Simulation summary

## SnO, sheet, +1% uniaxial strain in its plane, at right angles to a shortest lattice vector
rSCAN results
remark: doubtful: it relaxed to a cell whose proportions differ from the given one's by over 8%
IP: 5.73 eV

## LiInO2 (I41/amd), at 20 GPa
GGA-PBEsol results
atomic volume: 9.4 A^3/atom